Calculated properties

Q: What does HSE06-D3(BJ)//r²SCAN+rVV10 give for the etch step (*Si)SiF3 + HCl(g) → *SiH + SiClF3(g) (HCl breaking the last Si-Si back bond; once the site has reacted with 2 HF) on Si(100)-(2×1):H with one H on each dimer atom (1.18 nm² cell) (remark: not checked against measurements; a better way to the gas may need less; other bonds change too; the product probably lies well above its usual form)?
A: The desorption energy of the gaseous reaction product is 0.40 eV.

Q: What does r²SCAN+rVV10 give for the reaction O-Zr(NMe2)3* + H2O → O-Zr(NMe2)2(OH)* + HNMe2 (co-reactant's ligand exchange; following O-H* + Zr(NMe2)4 → O-Zr(NMe2)3* + HNMe2; the grafted Zr is bonded to one O and one OH of the surface) on SiO2(101) surface (α-cristobalite) bearing 4.9 OH/nm² as single silanols (1.63 nm² cell) (remark: not checked against measurements; includes a rearrangement after desorption; other bonds change too; the starting surface has a lower form)?
A: The energy cost of desorbing the gaseous product from the surface is -0.08 eV.